First-principles data

Q: What does r2SCAN + SOC give for Cu₂Te₂Se₅ [#12] (remark: The undoped crystal's own electrons and holes change the coefficient by 10 μV/K or more up to 10²¹ per cm³ at 300 K, up to 10²¹ at 600 K and up to 10²¹ at 900 K, and the second set's often at heavier doping and lower temperature too. Those values hang on the overlap, and on giving electrons and holes the same relaxation time. r2SCAN can close a real gap)?
A: The intrinsic S at T = 300 K along the principal axis with the smallest σ is 1 μV/K, the intrinsic S at T = 600 K along the principal axis with the smallest σ is 2 μV/K and the intrinsic S at T = 900 K along the principal axis with the smallest σ is 7 μV/K.

Task: estimate the r2SCAN+rVV10 result for Cs₂Te₅ [#63] (temp. 300 K).
Answer: upper cut-off frequency enclosing 50% of the integrated spectral thermal conductivity κ(ω) 24 cm⁻¹ and upper cut-off frequency enclosing 90% of the integrated spectral thermal conductivity κ(ω) 62 cm⁻¹

Q: What does r²SCAN give for SnZnLi₂Se₄ [#7]?
A: The high-frequency relative permittivity is 5.39, the ionic dielectric constant is 2.64, the optical refractive index is 2.32, the linear birefringence is 0.060, the R (below Eg) is 0.158 and the high-frequency polarizability α∞ is 28.2 Å³ per formula unit.

Q: What does r²SCAN give for GaBe₂CuSe₄ [#121]?
A: The S11 + S12 at 0 K is 9.08 1/TPa, the 0 K compliance matrix element S13 is -4.41 1/TPa and the 0 K compliance matrix element S33 is 13.1 1/TPa.

Q: What does r²SCAN give for PbLiP₃O₉ [#2]?
A: The centroid of the Li-projected phonon DOS is 332 cm⁻¹, the centroid of the Pb-projected phonon DOS is 72 cm⁻¹, the centroid of the P-projected phonon DOS is 632 cm⁻¹ and the centroid of the O-projected phonon DOS is 514 cm⁻¹.

Task: estimate the r2SCAN and HSE06 result for AlInMnS₄ [#82].
Answer: high-frequency relative permittivity 4.88, ionic dielectric constant 2.88, optical refractive index 2.21, linear birefringence 0.021, R (below Eg) 0.142 and high-frequency polarizability α∞ 21.9 Å³ per formula unit

Q: What does r2SCAN+rVV10 give for tantalum triselenide (TaSe₃) [#11] (temp. 600 K) (remark: metallic, and in good metals electrons carry most of the heat; the lattice part leaves out scattering by electrons, so may be too high)?
A: The intragranular κ_lat along the a axis (grain size 100 nm) is 0.88 W/m·K, the b-axis κph within one 100 nm crystallite is 4.5 W/m·K and the κL along c in a single 100 nm grain is 0.88 W/m·K.

Task: estimate the r²SCAN result for InAg₃F₇ [#8].
Answer: atomic volume 14.3 Å³/atom

Task: estimate the r²SCAN result for aluminum titanate (Al₂TiO₅) [#36] (remark: signs depend on the cell's orientation).
Answer: second-order NLO tensor element d31 3.05 pm/V, second-order NLO tensor element d33 0.87 pm/V and second-order NLO tensor element d32 0.53 pm/V

Q: What does r²SCAN give for half-Heusler GaPtTa (temp. 600 K)?
A: The third-order anharmonic force in classically sampled thermal configurations as a percent of the harmonic force is 18, the four-phonon scattering as a percentage of all scattering of heat-carrying phonons is 8 and the 100 × κC/(κP + κC) is 1.

Q: What does r²SCAN give for AlYTeO₆ [#163] (temp. 600 K)?
A: The third-order anharmonic force in classically sampled thermal configurations as a percent of the harmonic force is 17, the four-phonon scattering as a percentage of all scattering of heat-carrying phonons is 5 and the 100 × κC/(κP + κC) is 9.

Task: estimate the HSE06 + SOC result for p-type carriers in BaSi₆ON₈ [#44].
Answer: thermopower S with 1e+18 carriers/cm³ at 900 K 823 μV/K, thermopower S with 1e+19 carriers/cm³ at 900 K 625 μV/K, thermopower S with 1e+20 carriers/cm³ at 900 K 426 μV/K and thermopower S with 1e+21 carriers/cm³ at 900 K 228 μV/K